SiH3Br in No. 36, 1 GPa by evGW@r²SCAN => calculated smallest direct gap 8.483 eV
KNaSnPbBr6 in No. 146 by TASK => hole mass (harmonic mean over directions) 0.549 m_e
CaLaAgCu in No. 216 by PBEsol => density of states within about 0.2 eV of the Fermi level 0.733 states/eV per atom, mean Fermi velocity 4.269 10⁵ m/s, shear modulus (Hill average) 22.68 GPa, Young's modulus (Hill average) 59.66 GPa, elastic constant C11 78.90 GPa, elastic constant C12 41.16 GPa
Sn6Se5Te in No. 12 by PET-OMAD-S (machine-learned potential) (remark: without LO-TO splitting) => highest zone-center phonon 133 cm-1
La2VAsO8 in No. 119 by PET-OMAD-S (machine-learned potential) => shear modulus (Hill average) 30.28 GPa, Young's modulus (Hill average) 75.25 GPa, highest zone-centre vibration of the computed cell 843.9 cm⁻¹, energy of mixing from LaVO4 and LaAsO4 in the I41/amd structure -2.427 meV/atom, Poisson's ratio (Hill average) 0.243, longitudinal speed of sound in a polycrystal 4.319 km/s
CaZr2Ag2 in No. 139 by PBEsol => formation energy 0.05 eV/atom
Cs2VMnF6 in No. 225, fixed Rb2VMnF6 cell by PBEsol => largest spin moment on one atom 4.357 μB
W2AlC in No. 194, -1.5% biaxial strain parallel to (10-10) by PBEsol => volume 12.8 Å³/atom
Ba2HgCu in No. 160 by HISS (remark: without LO-TO splitting) => highest zone-center phonon 122 cm-1
AuCu2 in No. 71 by PBEsol => transverse speed of sound in a polycrystal 1.826 km/s, elastic Debye temperature 258.8 K
LuTaO4 in No. 36 by PBEsol => electron effective mass 1.70 m_e
InGa2PSb2 in No. 156 by LDA => volume 26.9 Å³/atom
YGaCu2Te4 in No. 10 by r²SCAN+D3(BJ)-ATM => calculated band gap 0.00 eV
GaAl4PSb4 in No. 160, +1% biaxial strain parallel to (0001) by PBEsol => energy relative to the unstrained cell 2.041 meV/atom, mean in-plane stress, positive in tension 1.186 GPa
TiNb2AlC2 in No. 194 by LAK => calculated band gap 0.00 eV
Rb2AgAuTe2 in No. 187 by HSE06 => formation energy -0.76 eV/atom